Simulation summary

| formula | system | functional | remark | result |
|---|---|---|---|---|
| SiF2CH3* → SiFCH3* + F* on the Si-terminated tetragonal MoSi2(112) surface | - | RPBE//rev-vdW-DF2 | no saddle was found on the path | energy of the proposed path's top above the adsorbed reactant 0.66 eV |
| gas-phase dissociation AlCl3(py) → AlCl3 + pyridine | py: pyridine | B2GP-PLYP-D3(BJ)//ωB97X-D3(BJ) | not checked against measurements | bond dissociation energy at 0 K 1.81 eV |